Calculations on a KSbF$_{6}$(001) slab (Fm$\bar{3}$m) (13.6 Å thick film) with DFT (LDA) (remark: doubtful: it includes the strain energy of another functional's geometry) yield a specific surface energy of 0.1 J m⁻².
Calculations on an Y$_{2}$NBi(100) slab (P4/nmm) (11.3 Å thick film) with hybrid DFT (HSE06) (remark: doubtful: it includes the strain energy of another functional's geometry) yield a specific surface energy of 1.1 J m⁻².
With DFT-PBEsol, we obtain for the (100) surface of Pb2CdS3 (Immm) (6.0 Å film) a specific surface energy of 0.7 J m⁻².
With hybrid DFT (HSE06), we obtain for a Cu$_{3}$Pt$_{4}$W(100) slab (I4/mmm) (7.8 Å thick film) (remark: doubtful: it includes the strain energy of another functional's geometry) a specific surface energy of 2.2 J m⁻².
With r2SCAN+rVV10, we obtain for an Al$_{4}$Ni$_{2}$HfY(010) slab (Amm2) (8.1 Å thick film) a specific surface energy of 2.1 J m⁻².
Calculations on a V$_{7}$Ta$_{6}$(10$\bar{1}$1) slab (R$\bar{3}$m) (8.5 Å thick film) with hybrid DFT (HSE06) (remark: doubtful: it includes the strain energy of another functional's geometry) yield a specific surface energy of 2.9 J m⁻².
With DFT-PBEsol, we obtain for an AlTi(001) slab (I4$_{1}$/amd) (6.6 Å thick film) a specific surface energy of 1.8 J m⁻².
With SOGGA, we obtain for an AlCo$_{2}$W(110) slab (P4/mmm) (7.6 Å thick film) (remark: doubtful: it includes the strain energy of another functional's geometry) a specific surface energy of 3.2 J m⁻².
Calculations on an IrMn$_{3}$(111) slab (Pm$\bar{3}$m) (6.2 Å thick film) with PBEsol+SOC (remark: doubtful) yield a specific surface energy of 2.7 J m⁻².
With DFT-PBEsol, we obtain for a Ga$_{2}$ZnTi$_{5}$(100) slab (I4/mmm) (9.9 Å thick film) a specific surface energy of 1.9 J m⁻².
Calculations on a Ni$_{3}$Ru$_{4}$(001) slab (C2/m) (22.8 Å thick film) with DFT-PBEsol yield a specific surface energy of 2.9 J m⁻².
With DFT (r2SCAN), we obtain for a Ga$_{3}$Co$_{4}$Ta(100) slab (I4/mmm) (4.1 Å thick film) a specific surface energy of 1.9 J m⁻².
With BEEF-vdW, we obtain for a Ga$_{2}$Ag$_{7}$Au$_{2}$(010) slab (C2/m) (12.0 Å thick film) (remark: doubtful: it includes the strain energy of another functional's geometry) a specific surface energy of 0.9 J m⁻².
With DFT (r2SCAN), we obtain for an AlAg$_{3}$(001) slab (C2/c) (4.7 Å thick film) a specific surface energy of 0.9 J m⁻².
Calculations on the (010) surface of PbSnS2 (C2/m) (12.3 Å film) with MACE-MPA-0 (machine-learned potential) (remark: doubtful: the cells may differ in a second way, such as a distortion that only some of them made, so their differences needn't come from the stated change) yield a specific surface energy of 0.1 J m⁻².
With MS-B86bl, we obtain for the (100) surface of La2Rh2In (P4/mbm) (11.4 Å film) (remark: doubtful: it includes the strain energy of another functional's geometry) a specific surface energy of 1.0 J m⁻².
With DFT (r2SCAN), we obtain for an Ag$_{2}$Mn$_{2}$AsS$_{6}$(110) slab (C2/m) (5.1 Å thick film) (remark: not the ground state; doubtful: it includes the strain energy of another functional's geometry) a specific surface energy of 0.4 J m⁻².
With PET-OMat-S (machine-learned potential), we obtain for the (11-20) surface of RuIr3 (R-3m) (6.7 Å film) a specific surface energy of 2.8 J m⁻².
With PET-OMat-S (machine-learned potential), we obtain for a GaPdSc(10$\bar{1}$0) slab (P$\bar{6}$2m) (12.6 Å thick film) a specific surface energy of 1.5 J m⁻².
With DFT (r2SCAN), we obtain for a Cu$_{5}$Au$_{4}$Ni(110) slab (P4/mmm) (6.2 Å thick film) a specific surface energy of 1.4 J m⁻².
With optB88-vdW, we obtain for a MoTaN(101) slab (P4/nmm) (11.4 Å thick film) (remark: doubtful: it includes the strain energy of another functional's geometry) a specific surface energy of 3.5 J m⁻².
With DFT (r2SCAN), we obtain for an AlCuMg$_{2}$(11$\bar{2}$0) slab (P6$_{3}$/mmc) (10.9 Å thick film) a specific surface energy of 1.0 J m⁻².
With r2SCAN+SOC, we obtain for a Sc$_{2}$SbTe(11$\bar{2}$0) slab (R$\bar{3}$m) (6.2 Å thick film) (remark: doubtful: it includes the strain energy of another functional's geometry) a specific surface energy of 1.0 J m⁻².
With DFT-PBEsol, we obtain for an Al$_{2}$AsSb(010) slab (R$\bar{3}$m) (7.6 Å thick film) a specific surface energy of 0.7 J m⁻².
Calculations on a SnV(001) slab (I4/mmm) (14.8 Å thick film) with DFT-PBEsol yield a specific surface energy of 0.7 J m⁻².
With hybrid DFT (HSE06), we obtain for a Zn$_{3}$Zr$_{2}$(100) slab (P4/mbm) (12.9 Å thick film) (remark: doubtful: it includes the strain energy of another functional's geometry) a specific surface energy of 1.8 J m⁻².
With MS-B86bl, we obtain for an AuScY$_{2}$(010) slab (Imm2) (5.1 Å thick film) (remark: doubtful: it includes the strain energy of another functional's geometry) a specific surface energy of 1.0 J m⁻².
Calculations on a SnTe$_{2}$(110) slab (Pa$\bar{3}$) (7.9 Å thick film) with DFT (r2SCAN) (remark: doubtful: it includes the strain energy of another functional's geometry) yield a specific surface energy of 0.2 J m⁻².
Calculations on a Zn$_{5}$Pd$_{4}$Hf(101) slab (P4/mmm) (9.1 Å thick film) with DFT-PBEsol yield a specific surface energy of 1.8 J m⁻².
Calculations on the (001) surface of MgSi2O5 (Cmcm) (19.2 Å film) with rigid-ion Morse (force field) yield a specific surface energy of 1.1 J m⁻².
Calculations on a Sn$_{2}$Zn$_{2}$Sr(010) slab (P2$_{1}$/m) (6.8 Å thick film) with hybrid DFT (HSE06) (remark: doubtful: it includes the strain energy of another functional's geometry) yield a specific surface energy of 0.6 J m⁻².
With r2SCAN+rVV10, we obtain for the (001) surface of HfTaSi (I4/mmm) (14.5 Å film) (remark: doubtful: it includes the strain energy of another functional's geometry) a specific surface energy of 2.3 J m⁻².